1. the reaction Ru(acac)(CO)* → Ru(acac)* + CO* on Ru(10-11), acac: acetylacetonate: optB88-vdW//rev-vdW-DF2 (remark: this method puts whole depositions too far uphill; close to its periodic image, so may depend on the cell's size) reaction energy relative to isolated adsorbed species, without coadsorbate interactions 0.00 eV
2. stepped H-covered Si(001)-(2×1) with SB steps of the rebonded type, reaction H* + H* → H2(g) (recombinative desorption) at two neighbouring rebonded atoms at a step's foot (Ge-H and Ge-H), cell cross-section 4.73 nm² parallel to the surface: rev-vdW-DF2//r2SCAN+rVV10 (remark: not checked against measurements) E_rxn to fully separated products 1.50 eV
3. the reaction AlCl2I* → AlClI* + Cl* on Al/Ni-terminated NiAl(110): r2SCAN+rVV10//rev-vdW-DF2 (remark: this method puts whole depositions too far uphill; a pose with a barely broken bond is lower) reaction energy relative to isolated adsorbed species, without coadsorbate interactions 0.18 eV
4. amorphous HfO2 with 6.7 OH per nm², reaction OH* + PhPO3H2 → C6H6O3P* + H2O (PhPO3H2 = phenylphosphonic acid), 1.19 nm² cell: ωB97M-V//r2SCAN+rVV10 (remark: not checked against measurements; one patch of a glass that a learned potential made; other bonds change too) overall reaction energy, separated reactants to separated products -0.15 eV, energy cost of desorbing the volatile by-product 2.10 eV
5. the reaction CH2NH* → CH2N* + H* on Si-terminated TaSi2(10-12): rev-vdW-DF2 (remark: not checked against measurements; the surface itself rearranges) reaction energy relative to isolated adsorbed species, without coadsorbate interactions -0.23 eV
6. N(CH₃)₃* dissociation to CH₃N(CH₂)CH₃* + H* on Ni-terminated δ-Ni₂Si(100) (cell axes ordered b < a < c): optB88-vdW//rev-vdW-DF2 (remark: not checked against measurements) reaction energy relative to isolated adsorbed species, without coadsorbate interactions 0.60 eV
7. amorphous SiO2 with 4.1 OH per nm², reaction O-H* + Hf(MeCp)2Me(OMe) → O-Hf(MeCp)2Me* + MeOH (Hf(MeCp)2Me(OMe) = methoxo(methyl)bis(methylcyclopentadienyl)hafnium) at a full inhibitor layer of (dimethylamino)trimethylsilane (bound by SiMe3(NMe2) + H* → SiC3H9* + C2H7N; 2.8 per nm²), less one molecule per cell,, 1.45 nm² cell: rev-vdW-DF2//r2SCAN+rVV10 (remark: not checked against measurements; one patch of a glass that a learned potential made; the separated products may be too high; the slab has a lower form) overall reaction energy, separated reactants to separated products 0.44 eV
8. the reaction cyclo[C(CH3)CHC(CH3)OSiO]* → SiOC(CH3)(CHC(CH3)(O))* on Rh(111): r2SCAN+rVV10//rev-vdW-DF2 (remark: not checked against measurements; the slab's lower magnetic state isn't used) reaction energy relative to isolated adsorbed species, without coadsorbate interactions -0.04 eV